When an O atom (bonded to 1 Ga and 2 Zn; 2.98 Å from the defect) at an O vacancy (charge +2; the missing O was bonded to 1 In, 1 Ga and 1 Zn; nearest metals Ga at 2.4 Å, In at 2.5 Å, Zn at 2.6 Å, Ga at 2.8 Å and Zn at 3.3 Å) in reduced-density amorphous InGaZnO4 (ρ = 5.24 g cm⁻³) is calculated with DFT (r2SCAN) (remark: not checked against measurements; a learned potential made the glass; without the cell's charged background, about 0.2 eV higher per unit of positive charge; with the core hole its sign may differ), the initial-state O 1s binding-energy shift (relative to its element's mean in the defect-free film) is 0.04 eV and the initial-state O 1s binding-energy shift (relative to the same atom without the defect) is 0.13 eV. When an O atom (bonded to 1 Ga and 2 Zn; 3.78 Å from the defect) at an O vacancy (charge +2; the missing O was bonded to 3 Ga; nearest metals Ga at 1.8 Å, Ga at 2.2 Å, Ga at 2.5 Å, Zn at 2.9 Å and Zn at 3.8 Å) in amorphous ternary oxide containing gallium and zinc in a mole ratio of 1 to 1 is calculated with DFT (r2SCAN) (remark: not checked against measurements; a learned potential made the glass; includes a lasting rearrangement of the glass; without the cell's charged background, about 0.2 eV higher per unit of positive charge; with the core hole its sign may differ), the initial-state O 1s binding-energy shift (relative to its element's mean in the defect-free film) is -0.35 eV and the initial-state O 1s binding-energy shift (relative to the same atom without the defect) is -0.01 eV. When an O atom (bonded to 2 In and 2 Zn; 2.70 Å from the defect) at an O vacancy with one H 2.8 Å away (charge -1; as H on metal; the missing O was bonded to 3 In; the metals nearest to the vacant site are In at 1.4 Å, Zn at 2.0 Å, Zn at 2.4 Å, In at 2.5 Å and Zn at 3.2 Å) in amorphous In-Zn oxide (In:Zn = 2:1) is calculated with DFT (r2SCAN) (remark: not checked against measurements; a learned potential made the glass; the structure isn't a minimum in HSE06; it may ionize in a larger cell; metals trap two of the electrons, and in HSE06 such forms are almost never as stable as charge +1; without the cell's charged background, about 0.2 eV higher per unit of positive charge; with the core hole its sign may differ), the initial-state O 1s binding-energy shift (relative to its element's mean in the defect-free film) is 0.52 eV and the initial-state O 1s binding-energy shift (relative to the same atom without the defect) is -0.11 eV. We ran DFT (r2SCAN) on an O atom (bonded to 3 In and 1 Ga; 2.69 Å from the defect) at an O vacancy holding two H (charge +2; as one H on metal and a hydroxyl; the missing O was bonded to 1 In and 2 Ga; nearest metals Ga at 1.8 Å, Ga at 2.0 Å, In at 2.6 Å, In at 3.3 Å and In at 3.3 Å) in amorphous ternary oxide containing indium and gallium in a mole ratio of 2 to 1 (remark: not checked against measurements; a learned potential made the glass; includes a lasting rearrangement of the glass; without the cell's charged background, about 0.2 eV higher per unit of positive charge; with the core hole its sign may differ) and found that its initial-state O 1s binding-energy shift (relative to its element's mean in the defect-free film) is 0.61 eV and its initial-state O 1s binding-energy shift (relative to the same atom without the defect) is 0.09 eV. When an O atom (bonded to 3 In and 1 Zn; 3.52 Å from the defect) at an O vacancy holding two H (charge +2; as one H on metal and a hydroxyl; the missing O was bonded to 1 In, 1 Ga and 2 Zn; nearest metals Zn at 2.0 Å, Zn at 2.0 Å, In at 2.2 Å, Ga at 2.4 Å and Zn at 3.4 Å) in amorphous In-Ga-Zn oxide (In:Ga:Zn = 1:1:2) is calculated with DFT (r2SCAN) (remark: not checked against measurements; a learned potential made the glass; without the cell's charged background, about 0.2 eV higher per unit of positive charge; with the core hole its sign may differ), the initial-state O 1s binding-energy shift (relative to its element's mean in the defect-free film) is 0.59 eV and the initial-state O 1s binding-energy shift (relative to the same atom without the defect) is 0.26 eV. We ran DFT (r2SCAN) on an O atom (bonded to 2 Ga and 1 Zn; to 3 Ga and 1 Zn without the defect; 3.68 Å from the defect) at interstitial H (charge -1; as a hydroxyl; nearest metals Ga at 2.3 Å, Ga at 2.6 Å, Ga at 2.7 Å, Zn at 3.0 Å and Ga at 3.2 Å) in amorphous ternary oxide containing gallium and zinc in a mole ratio of 5 to 1 (remark: not checked against measurements; a learned potential made the glass; metals trap two of the electrons; includes a lasting rearrangement of the glass; without the cell's charged background, about 0.2 eV higher per unit of positive charge; with the core hole its sign may differ) and found that its initial-state O 1s binding-energy shift (relative to its element's mean in the defect-free film) is -0.12 eV and its initial-state O 1s binding-energy shift (relative to the same atom without the defect) is 0.04 eV. When an O atom (bonded to 1 In and 2 Ga; 3.43 Å from the defect) at an O vacancy (charge 0; the missing O was bonded to 1 In and 2 Ga; nearest metals Ga at 1.5 Å, Ga at 1.7 Å, In at 2.3 Å, In at 3.5 Å and In at 3.6 Å) in amorphous ternary oxide containing indium and gallium in a mole ratio of 1 to 1 is calculated with DFT (r2SCAN) (remark: not checked against measurements; a learned potential made the glass; with the core hole its sign may differ), the initial-state O 1s binding-energy shift (relative to its element's mean in the defect-free film) is -0.62 eV and the initial-state O 1s binding-energy shift (relative to the same atom without the defect) is -0.19 eV. When an O atom (bonded to 2 Ga and 1 Zn; 2.90 Å from the defect) at an O vacancy holding one H (charge +1; as H on metal; the missing O was bonded to 2 In and 1 Ga; nearest metals Ga at 1.9 Å, In at 2.3 Å, In at 2.3 Å, Zn at 3.0 Å and In at 3.7 Å) in amorphous InGaZnO_x (In/Ga/Zn molar ratio 1/2/1) is calculated with DFT (r2SCAN) (remark: not checked against measurements; a learned potential made the glass; without the cell's charged background, about 0.2 eV higher per unit of positive charge; with the core hole its sign may differ), the initial-state O 1s binding-energy shift (relative to its element's mean in the defect-free film) is -0.20 eV and the initial-state O 1s binding-energy shift (relative to the same atom without the defect) is 0.11 eV. When an O atom (bonded to 1 In and 3 Zn; 3.38 Å from the defect) at interstitial H (charge -1; as a hydroxyl; nearest metals Zn at 2.2 Å, Zn at 2.4 Å, Zn at 2.5 Å, Zn at 2.5 Å and Zn at 2.6 Å) in amorphous ternary oxide containing indium and zinc in a mole ratio of 1 to 2 is calculated with DFT (r2SCAN) (remark: not checked against measurements; a learned potential made the glass; it may ionize in a larger cell; metals trap two of the electrons, and in HSE06 such forms are almost never as stable as charge +1; includes a lasting rearrangement of the glass; without the cell's charged background, about 0.2 eV higher per unit of positive charge; with the core hole its sign may differ), the initial-state O 1s binding-energy shift (relative to its element's mean in the defect-free film) is 0.23 eV and the initial-state O 1s binding-energy shift (relative to the same atom without the defect) is 0.27 eV. We ran DFT (r2SCAN) on an O atom (bonded to 1 In and 2 Ga; 3.18 Å from the defect) at interstitial H (charge -1; as a hydroxyl; nearest metals Ga at 2.3 Å, Zn at 2.6 Å, Ga at 2.6 Å, In at 2.8 Å and Zn at 2.9 Å) in amorphous InGaZnO_x (In/Ga/Zn molar ratio 1/4/1) (remark: not checked against measurements; a learned potential made the glass; metals trap two of the electrons, and in HSE06 such forms are almost never as stable as charge +1; includes a lasting rearrangement of the glass; without the cell's charged background, about 0.2 eV higher per unit of positive charge; with the core hole its sign may differ) and found that its initial-state O 1s binding-energy shift (relative to its element's mean in the defect-free film) is 0.07 eV and its initial-state O 1s binding-energy shift (relative to the same atom without the defect) is 0.04 eV. We ran DFT (r2SCAN) on an O atom (neighbours Zn at 1.92 Å (which has 5 O), In at 2.14 Å (5 O), In at 2.28 Å (6 O), In at 2.44 Å (5 O)) in amorphous InGaZnO_x (In/Ga/Zn molar ratio 3/2/1) (defect-free quenched configuration #4) (remark: not checked against measurements; a learned potential made the glass) and found that its initial-state O 1s binding-energy shift (relative to its element's mean in the defect-free film) is -0.19 eV. When an O atom (neighbours Ga at 1.80 Å (which has 4 O), Ga at 1.86 Å (4 O), Zn at 2.05 Å (5 O); 3.01 Å from the defect) at an O vacancy (charge 0; the missing O was bonded to 1 In and 2 Ga; nearest metals Ga at 1.8 Å, In at 1.8 Å, Ga at 2.8 Å, Ga at 3.3 Å and Zn at 3.3 Å) in amorphous InGaZnO_x (In/Ga/Zn molar ratio 1/3/2) is calculated with DFT (r2SCAN) (remark: not checked against measurements; a learned potential made the glass; with the core hole its sign may differ), the initial-state O 1s binding-energy shift (relative to its element's mean in the defect-free film) is -0.77 eV and the initial-state O 1s binding-energy shift (relative to the same atom without the defect) is -0.92 eV. We ran DFT (r2SCAN) on an O atom (bonded to 4 Zn; 3.22 Å from the defect) at interstitial H (charge -1; as H on metal; nearest metals Zn at 1.6 Å, Zn at 1.7 Å, Zn at 2.9 Å, Zn at 3.2 Å and Zn at 3.2 Å) in amorphous ternary oxide containing indium and zinc in a mole ratio of 1 to 5 (remark: not checked against measurements; a learned potential made the glass; usually not the lowest form at this charge; includes a lasting rearrangement of the glass; without the cell's charged background, about 0.2 eV higher per unit of positive charge; with the core hole its sign may differ) and found that its initial-state O 1s binding-energy shift (relative to its element's mean in the defect-free film) is -0.51 eV and its initial-state O 1s binding-energy shift (relative to the same atom without the defect) is -0.29 eV. We ran DFT (r2SCAN) on an O atom (neighbours Ga at 1.77 Å (which has 4 O), Ga at 1.82 Å (3 O); 2.96 Å from the defect) at an O vacancy (charge 0; the missing O was bonded to 3 Ga; nearest metals Ga at 1.5 Å, Ga at 1.5 Å, Ga at 3.4 Å, Ga at 3.7 Å and Ga at 3.7 Å) in amorphous ternary oxide containing indium and gallium in a mole ratio of 1 to 5 (remark: not checked against measurements; a learned potential made the glass; includes a lasting rearrangement of the glass; with the core hole its sign may differ) and found that its initial-state O 1s binding-energy shift (relative to its element's mean in the defect-free film) is -1.29 eV and its initial-state O 1s binding-energy shift (relative to the same atom without the defect) is -1.10 eV. When an O atom (bonded to 1 In, 1 Ga and 1 Zn; 2.91 Å from the defect) at interstitial H (charge -1; as H on metal; nearest metals Ga at 1.7 Å, In at 1.8 Å, Zn at 3.0 Å, In at 3.0 Å and Zn at 3.1 Å) in amorphous InGaZnO_x (In/Ga/Zn molar ratio 2/1/2) is calculated with DFT (r2SCAN) (remark: not checked against measurements; a learned potential made the glass; usually not the lowest form at this charge; includes a lasting rearrangement of the glass; without the cell's charged background, about 0.2 eV higher per unit of positive charge; with the core hole its sign may differ), the initial-state O 1s binding-energy shift (relative to its element's mean in the defect-free film) is -0.11 eV and the initial-state O 1s binding-energy shift (relative to the same atom without the defect) is 0.10 eV. When an O atom (bonded to 1 In and 2 Ga; 3.16 Å from the defect) at an O vacancy (charge 0; the missing O was bonded to 2 In and 1 Ga; nearest metals Ga at 1.4 Å, In at 2.1 Å, In at 2.5 Å, Ga at 2.9 Å and Ga at 3.3 Å) in amorphous ternary oxide containing indium and gallium in a mole ratio of 1 to 2 is calculated with DFT (r2SCAN) (remark: not checked against measurements; a learned potential made the glass; with the core hole its sign may differ), the initial-state O 1s binding-energy shift (relative to its element's mean in the defect-free film) is 0.16 eV and the initial-state O 1s binding-energy shift (relative to the same atom without the defect) is 0.00 eV. When an O atom (bonded to 1 Ga and 3 Zn; 3.59 Å from the defect) at interstitial H (charge -1; as H on metal; nearest metals Ga at 1.5 Å, Ga at 2.6 Å, Zn at 2.9 Å, Zn at 3.0 Å and Ga at 3.1 Å) in amorphous ternary oxide containing gallium and zinc in a mole ratio of 1 to 2 is calculated with DFT (r2SCAN) (remark: not checked against measurements; a learned potential made the glass; usually not the lowest form at this charge; includes a lasting rearrangement of the glass; without the cell's charged background, about 0.2 eV higher per unit of positive charge; with the core hole its sign may differ), the initial-state O 1s binding-energy shift (relative to its element's mean in the defect-free film) is 0.38 eV and the initial-state O 1s binding-energy shift (relative to the same atom without the defect) is -0.02 eV. When an O atom (bonded to 2 In and 1 Zn; to 2 In and 2 Zn without the defect; 1.97 Å from the defect) at an O vacancy (charge +2; the missing O was bonded to 3 In and 1 Zn; nearest metals Zn at 2.1 Å, In at 2.4 Å, In at 2.5 Å, In at 2.6 Å and In at 3.1 Å) in amorphous In-Zn oxide (In:Zn = 5:1) is calculated with DFT (r2SCAN) (remark: not checked against measurements; a learned potential made the glass; without the cell's charged background, about 0.2 eV higher per unit of positive charge; with the core hole its sign may differ), the initial-state O 1s binding-energy shift (relative to its element's mean in the defect-free film) is -0.17 eV and the initial-state O 1s binding-energy shift (relative to the same atom without the defect) is -0.50 eV. We ran DFT (r2SCAN) on an O atom (bonded to 2 In and 1 Ga; 2.92 Å from the defect) at an O vacancy (charge 0; the missing O was bonded to 4 In; nearest metals In at 1.8 Å, In at 2.0 Å, In at 2.4 Å, In at 2.6 Å and In at 3.3 Å) in amorphous In-Ga oxide (In:Ga = 3:1) (remark: not checked against measurements; a learned potential made the glass; it may ionize in a larger cell; with the core hole its sign may differ) and found that its initial-state O 1s binding-energy shift (relative to its element's mean in the defect-free film) is 0.22 eV and its initial-state O 1s binding-energy shift (relative to the same atom without the defect) is 0.20 eV. We ran DFT (r2SCAN) on an O atom (bonded to 2 In, 1 Ga and 1 Zn; 3.18 Å from the defect) at an O vacancy holding two H (charge +2; as one H on metal and a hydroxyl; the missing O was bonded to 1 In and 2 Ga; nearest metals Ga at 1.9 Å, Ga at 2.2 Å, In at 2.8 Å, In at 3.4 Å and In at 3.5 Å) in amorphous In-Ga-Zn oxide (In:Ga:Zn = 3:1:1) (remark: not checked against measurements; a learned potential made the glass; without the cell's charged background, about 0.2 eV higher per unit of positive charge; with the core hole its sign may differ) and found that its initial-state O 1s binding-energy shift (relative to its element's mean in the defect-free film) is -0.27 eV and its initial-state O 1s binding-energy shift (relative to the same atom without the defect) is 0.06 eV. When an O atom (bonded to 1 In, 1 Ga and 1 Zn; 3.24 Å from the defect) at interstitial H (charge -1; as a hydroxyl; nearest metals Ga at 2.3 Å, Zn at 2.5 Å, Zn at 2.8 Å, Ga at 2.9 Å and In at 2.9 Å) in amorphous InGaZnO_x (In/Ga/Zn molar ratio 2/3/1) is calculated with DFT (r2SCAN) (remark: not checked against measurements; a learned potential made the glass; it may ionize in a larger cell; metals trap two of the electrons, and in HSE06 such forms are almost never as stable as charge +1; without the cell's charged background, about 0.2 eV higher per unit of positive charge; with the core hole its sign may differ), the initial-state O 1s binding-energy shift (relative to its element's mean in the defect-free film) is -0.74 eV and the initial-state O 1s binding-energy shift (relative to the same atom without the defect) is -0.01 eV. When an O atom (bonded to 2 In and 2 Zn; 3.14 Å from the defect) at an O vacancy with one H 2.2 Å away (charge -1; as H on metal; the missing O was bonded to 2 In and 1 Zn; the metals nearest to the vacant site are Zn at 1.7 Å, In at 1.7 Å, In at 1.9 Å, Zn at 3.1 Å and Zn at 3.5 Å) in amorphous ternary oxide containing indium and zinc in a mole ratio of 1 to 1 is calculated with DFT (r2SCAN) (remark: not checked against measurements; a learned potential made the glass; it may ionize in a larger cell; metals trap two of the electrons, and in HSE06 such forms are almost never as stable as charge +1; without the cell's charged background, about 0.2 eV higher per unit of positive charge; with the core hole its sign may differ), the initial-state O 1s binding-energy shift (relative to its element's mean in the defect-free film) is -0.32 eV and the initial-state O 1s binding-energy shift (relative to the same atom without the defect) is -0.09 eV. When an O atom (bonded to 4 In; 3.97 Å from the defect) at interstitial H (charge +1; as a hydroxyl; nearest metals In at 2.6 Å, In at 2.7 Å, In at 2.7 Å, In at 2.9 Å and In at 2.9 Å) in amorphous-phase In2O3 is calculated with DFT (r2SCAN) (remark: not checked against measurements; a learned potential made the glass; without the cell's charged background, about 0.2 eV higher per unit of positive charge; with the core hole its sign may differ), the initial-state O 1s binding-energy shift (relative to its element's mean in the defect-free film) is -0.13 eV and the initial-state O 1s binding-energy shift (relative to the same atom without the defect) is 0.09 eV. When an O atom (bonded to 1 In, 1 Ga and 1 Zn; 3.70 Å from the defect) at an O vacancy (charge +2; the missing O was bonded to 2 In and 1 Zn; nearest metals Zn at 1.9 Å, In at 1.9 Å, In at 2.3 Å, In at 3.1 Å and In at 3.2 Å) in amorphous InGaZnO_x (In/Ga/Zn molar ratio 4/1/1) is calculated with DFT (r2SCAN) (remark: not checked against measurements; a learned potential made the glass; without the cell's charged background, about 0.2 eV higher per unit of positive charge; with the core hole its sign may differ), the initial-state O 1s binding-energy shift (relative to its element's mean in the defect-free film) is 0.20 eV and the initial-state O 1s binding-energy shift (relative to the same atom without the defect) is 0.21 eV.